Calculated properties

Q: What does SOGGA give for N substituting for C in Y2MnAuC (space group P4/mmm) (1 in 6)?
A: The density of states within about 0.4 eV of the Fermi level is 0.656 states/eV per atom, the net spin moment of the cell is 0.001 μB and the largest spin moment on one atom is 2.923 μB.

Task: estimate the vdW-DF3-opt1 result for Zn substituting for Al (next to 6 Al, 3 Cu and 3 W) in WMoCu2Al8 (space group P312) (1 in 24).
Answer: density of states within about 0.4 eV of the Fermi level 0.561 states/eV per atom

Task: estimate the HSE result for a Sn-on-Ge substitution (Sn_Ge) in zirconium cobalt germanide (Zr4Co7Ge6) (space group Im-3m, #229) (1 of 12 replaced).
Answer: density of states within about 0.4 eV of the Fermi level 0.421 states/eV per atom

Q: What does r²SCAN give for a Ni-on-Co substitution (Ni_Co) in cobalt palladium sulfide (Co8PdS8) (space group I4/mmm, #139) (1 of 16 replaced)?
A: The density of states within about 0.4 eV of the Fermi level is 0.506 states/eV per atom.

Q: What does LDA give for a Cu-on-Mo substitution (Cu_Mo) in Cr3Si-type trimolybdenum silicide (1 of 24 replaced)?
A: The density of states within about 0.4 eV of the Fermi level is 0.513 states/eV per atom.

Q: What does r²SCAN+rVV10 give for Ti3Ir (space group Fm-3m)?
A: The density of states within about 0.4 eV of the Fermi level is 1.385 states/eV per atom.

Q: What does GGA-PBEsol give for Co substituting for Fe (next to 4 Fe, 4 Ni and 4 Pd) in Fe5PtPd2Ni2 (space group P4mm) (20% Co)?
A: The density of states within about 0.4 eV of the Fermi level is 0.919 states/eV per atom, the spin polarisation near the Fermi level is -56.56 %, the net spin moment of the cell is 15.37 μB and the largest spin moment on one atom is 2.913 μB.

Task: estimate the SG4 result for Au substituting for Ni in Ni2In3 (space group P-3m1) (1 in 12).
Answer: density of states within about 0.4 eV of the Fermi level 0.331 states/eV per atom

Q: What does sX-LDA give for CaPtAs (space group P-6m2) (remark: doubtful)?
A: The density of states within about 0.4 eV of the Fermi level is 0.307 states/eV per atom.

Task: estimate the HSE result for Cs substituting for Ba (site 2 of 3) in Ba5La3S8 (space group R-3m) (1 in 10).
Answer: density of states within about 0.4 eV of the Fermi level 0.261 states/eV per atom

Task: estimate the LDA result for TiS2 (space group P-3m1).
Answer: density of states within about 0.4 eV of the Fermi level 0.288 states/eV per atom

Q: What does HSE give for neptunium selenide (Np3Se4) (space group I-43d, #220)?
A: The density of states within about 0.4 eV of the Fermi level is 0.338 states/eV per atom, the spin polarisation near the Fermi level is 90.86 % and the largest spin moment on one atom is 3.903 μB.

Task: estimate the HSE result for the neutral Pt vacancy (V_Pt) (site 2 of 3) in platinum boride (Pt3B) (space group P2221, #17) (32-site supercell).
Answer: density of states within about 0.4 eV of the Fermi level 0.341 states/eV per atom

Task: estimate the AM05 result for calcium cadmium oxide (CaCdO2) (space group P4/mmm, #123).
Answer: density of states within about 0.4 eV of the Fermi level 0.079 states/eV per atom

Task: estimate the r²SCAN+rVV10 result for zirconium titanium cobalt silicide (ZrTi2Co2Si3) (space group Cmcm, #63).
Answer: density of states within about 0.4 eV of the Fermi level 0.726 states/eV per atom

Q: What does r²SCAN+D3(BJ) give for a neutral S vacancy (site 1 of 2) in Pt4S2Se5Te (space group P3m1) (36-atom cell)?
A: The density of states within about 0.4 eV of the Fermi level is 0.248 states/eV per atom.

Task: estimate the r²SCAN result for a Ga-on-B substitution (Ga_B) in AlB2-type zirconium diboride (space group P6/mmm, #191) (1 of 16 replaced).
Answer: density of states within about 0.4 eV of the Fermi level 0.106 states/eV per atom

Q: What does GGA-PBEsol give for a neutral U vacancy in UWB4 (space group Cmmm) (24-atom cell)?
A: The density of states within about 0.4 eV of the Fermi level is 0.706 states/eV per atom, the spin polarisation near the Fermi level is 15.20 % and the largest spin moment on one atom is 0.718 μB.

Task: estimate the r²SCAN result for the neutral Si vacancy (V_Si) in platinum gallium silicide (PtGaSi) (space group F-43m, #216) (48-site supercell) (remark: doubtful).
Answer: density of states within about 0.4 eV of the Fermi level 0.372 states/eV per atom

Q: What does HSE give for O substituting for N (3-fold site) in a sheet of W2N3 (1 in 21)?
A: The density of states within about 0.4 eV of the Fermi level is 0.214 states/eV per atom.

Task: estimate the GGA-PBEsol result for a H-on-O substitution (H_O) (next to 2 Cu) in distrontium cuprate (space group Immm, #71) (doped with 3.7% hydrogen).
Answer: density of states within about 0.4 eV of the Fermi level 0.146 states/eV per atom

Q: What does HSE give for a Cl-on-Fe substitution (Cl_Fe) (4-fold site) in magnetite (iron(II,III) oxide) (1 of 12 replaced)?
A: The density of states within about 0.4 eV of the Fermi level is 0.134 states/eV per atom, the spin polarisation near the Fermi level is -100 %, the net spin moment of the cell is 53 μB and the largest spin moment on one atom is 4.128 μB.

Q: What does HSE give for TaNi7 intermetallic (space group P-6m2, #187)?
A: The density of states within about 0.4 eV of the Fermi level is 0.732 states/eV per atom.

Q: What does BLYP give for a Sr-on-Y substitution (Sr_Y) in LaYOs4 intermetallic (space group F-43m, #216) (1 of 4 replaced)?
A: The density of states within about 0.4 eV of the Fermi level is 1.112 states/eV per atom.

Q: What does HSE give for a Rh-on-Ir substitution (Rh_Ir) in barium iridium oxide (Ba2IrO6) (space group P63mc, #186) (1 of 4 replaced)?
A: The density of states within about 0.4 eV of the Fermi level is 0.207 states/eV per atom, the spin polarisation near the Fermi level is -95.86 %, the net spin moment of the cell is 2 μB and the largest spin moment on one atom is 1.277 μB.

Q: What does mBEEF give for a neutral Ga-on-Hf antisite (Ga_Hf) (4-fold site) in Hf6ZnGa2 intermetallic (space group P-62m, #189) (27-site supercell)?
A: The density of states within about 0.4 eV of the Fermi level is 0.840 states/eV per atom.

Task: estimate the r²SCAN result for the neutral Ti vacancy (V_Ti) (next to 8 Ti and 4 Zn) in Ti4Zn intermetallic (space group I4/mmm, #139) (25-site supercell).
Answer: density of states within about 0.4 eV of the Fermi level 1.095 states/eV per atom

Task: estimate the HSE result for the neutral Cu vacancy (V_Cu) in Pd5CuSn2 intermetallic (space group Pbam, #55) (32-site supercell).
Answer: density of states within about 0.4 eV of the Fermi level 0.271 states/eV per atom

Task: estimate the TPSS result for the neutral Si vacancy (V_Si) (site 7 of 7) in ordered Sn0.5Si3.5C (space group Cm, #8) (30-site supercell).
Answer: density of states within about 0.4 eV of the Fermi level 0.119 states/eV per atom

Task: estimate the HSE result for a neutral N interstitial (N_i) in Ta4Nb4CN3 (space group P3m1, #156) (48-site supercell).
Answer: density of states within about 0.4 eV of the Fermi level 0.348 states/eV per atom

Task: estimate the HSE result for a Cu-on-Ru substitution (Cu_Ru) in barium calcium ruthenium oxide (Ba3CaRu2O9) (space group P-3m1, #164) (doped with 16.7% copper) (remark: doubtful: the cells may be in different spin or electronic states, so their differences needn't come from the stated change).
Answer: density of states within about 0.4 eV of the Fermi level 0.089 states/eV per atom

Task: estimate the TM result for Fe3W intermetallic (space group Pm-3m, #221).
Answer: density of states within about 0.4 eV of the Fermi level 0.882 states/eV per atom, spin polarisation near the Fermi level -39.53 % and largest spin moment on one atom 0.770 μB